DFT results

Y2CuInTe4 in #63 | r²SCAN+rVV10 | energy offset between the first and second valence bands: 0.03 eV
Li6USe6 in #166 | r²SCAN+rVV10 | energy offset between the first and second valence bands: 0.68 eV